DFT results

Crystal	System	Theory	Remark	Mean energy of the lowest majority-spin Ce f level in the conduction band (above the valence band edge) [eV]	Bottom of the lowest majority-spin Ce f level in the conduction band (above the valence band edge) [eV]	Top of the lowest majority-spin Ce f level in the conduction band (above the valence band edge) [eV]	Filling of the lowest majority-spin Ce f level in the conduction band [%]	Share on Ce of the lowest majority-spin Ce f level in the conduction band [%]
In2O3 (Ia-3) with Ce on 3.12% of the In sites (9.5×10²⁰ cm⁻³)	periodic array of neutral dopants, site beside 6 O, at the undoped r2SCAN lattice, site symmetry 2, no spin-orbit coupling	LAK on r²SCAN geometries	not checked against measurements; another form is close in energy, and other methods may prefer it; dopant states pin the Fermi level, so the carrier count is an estimate	2.69	2.68	2.70	55	97